Calculated properties

Q: What does RS-DDH give for Te_I (site 2 of 2) in rhombohedral TlScK2I6 in #146 (1 in 24)?
A: The computed energy separation between the highest filled and lowest empty states is 2.267 eV, the net spin magnetic moment per cell is 1 μB and the maximum site-projected spin moment is 0.540 μB.